{"formula": "Ce2CoGe(001) surface", "sg": "Pmmn, no. 59", "xc": "RPBE", "adsorption energy of whole NH3 in RPBE [eV]": -0.50}